| Crystal | System | Theory | Average length of the bonds undergoing the stretching vibration [Å] |
|---|---|---|---|
| α-cristobalite SiO2(101) with 4.9 single silanols per nm² | band of the Si-O stretch of OH bonded to Si (mixed with the motion of the slab's own bonds; the lower in wavenumber of 2 such; one mode per cell) at the reacting site before the step O-HfCl3* + N2H4 → O-HfCl2(NHNH2)* + HCl (earlier: HfCl4 binds at O-H and loses Cl as HCl), 1.6 nm² cell | rev-vdW-DF2 | 1.647 |